First-principles data

According to r2SCAN+rVV10, a top Sr atom (originally bonded to 7 F) carrying 1 acnac (the surface has 1 F fewer; acnac = 4-iminopent-2-en-2-olate) on SrF2(111) surface (surface area of 1.29 nm² per cell) has a Bader charge q of the strontium atom of 1.71 e, a total Bader charge on the ligands of -0.84 e, a Δz of the Sr atom (positive outward) of 0.14 Å, a length of the shortest bond between Sr and a surface atom of 2.50 Å and a number of surface bonds retained by the Sr atom of 6.